DFT results

C on Si's site with added H near the interface of nitrided SiO2 on the polar faces of 4H-SiC (d = 0.7 Å into 4H-SiC, interface 1, 4H-SiC (0001) (Si face)/nitrided SiO2) was studied in HSE (remark: one site in one model; the passivant doesn't stay bonded at the defect; not checked against measurements), where its H binding energy at fixed charge state q = +1 (free-atom reference, positive = bound) equals 4.08 eV, its H binding energy at fixed charge state q = 0 (free-atom reference, positive = bound) equals 2.90 eV, its binding energy with respect to free atomic hydrogen (positive when bound) for E_F at the valence band edge of 4H-SiC equals 4.08 eV and its E_b vs. free H atom (E_F = E_v + E_g/2 in 4H-SiC, > 0 if bound) equals 2.90 eV. Within HSE, V_O + H near the interface of a-Al2O3 on a-InGaZnO4 (2.0 Å from interface 1 on the amorphous Al2O3 side) (remark: one site in one model; the defect moves or rebonds away from this site; a lower structure may be missing; the passivant doesn't stay bonded at the defect; includes a wider rearrangement of the stack; its depth differs with its charge; not checked against measurements) is found to have an energy gain on capture of a free H atom (positive if bound), Fermi level at the a-InGaZnO4 valence band maximum of 5.56 eV, a binding energy E_b referenced to an isolated H atom, positive for a bound state, for the Fermi level at the middle of the amorphous InGaZnO4 band gap of 4.25 eV and a detachment energy of hydrogen as a free atom when the Fermi level lies at the conduction band edge of amorphous InGaZnO4 of 2.93 eV.